formula & functional & remark & calculated band gap including tail states [eV] \\
\hline
amorphous Si44La36Al20 oxide & DFT-HSE06 & a learned potential made the glass & 5.73 \\
amorphous Si45Al28Sr27 oxide & DFT-HSE06 & a learned potential made the glass & 5.54 \\
amorphous AlSiScO$_x$ (Al:Si:Sc = 68:20:12) & DFT-r2SCAN & a learned potential made the glass & 4.40 \\
amorphous Si-Sc-Mg-O-N (cation ratio Si:Sc:Mg = 76:14:10, N/(N+O) = 0.15) & DFT-HSE06 & a learned potential made the glass & 4.86 \\
amorphous Si-Ti-O-N (cation ratio Si:Ti = 91:9, N/(N+O) = 0.1) & DFT-r2SCAN & a learned potential made the glass & 2.68 \\
amorphous Si-Ti-Mg-O-N (cation ratio Si:Ti:Mg = 87:7:6, N/(N+O) = 0.39) & DFT-HSE06 & a learned potential made the glass & 2.83 \\
amorphous Si-Y-Ta-O-N (cation ratio Si:Y:Ta = 63:25:12, N/(N+O) = 0.29) & DFT-HSE06 & a learned potential made the glass & 3.72 \\
amorphous La50Si50 oxide & DFT-HSE06 & a learned potential made the glass & 5.65 \\
amorphous SiLaTaO$_x$ (Si:La:Ta = 82:10:8) & DFT-HSE06 & a learned potential made the glass & 5.82 \\
amorphous Si-Sc-O-N (cation ratio Si:Sc = 84:16, N/(N+O) = 0.22) & DFT-r2SCAN & a learned potential made the glass & 3.55 \\
amorphous Si36Sc28Al26Ti10 oxynitride with 25% N & DFT-HSE06 & a learned potential made the glass & 3.65 \\
amorphous Al38Si33Y29 oxide & DFT-HSE06 & a learned potential made the glass & 5.67 \\
amorphous AlLaScSiO$_x$ (Al:La:Sc:Si = 50:26:12:12) & DFT-HSE06 & a learned potential made the glass & 5.45 \\
amorphous Si-Y-Al-O-N (cation ratio Si:Y:Al = 77:18:5, N/(N+O) = 0.37) & DFT-HSE06 & a learned potential made the glass & 4.44 \\
amorphous Si-Ta-O-N (cation ratio Si:Ta = 72:28, N/(N+O) = 0.15) & DFT-r2SCAN & a learned potential made the glass & 3.16 \\
amorphous Si89Mg11 oxide & DFT-r2SCAN & a learned potential made the glass & 4.80 \\